1. CuAl2AsSe2 (I-4m2): PET-OMat-S (machine-learned potential) volume per atom 22.6 Å^3/atom
2. NiZrSi₄ (R3̄m): PBEsol bulk modulus K 141 GPa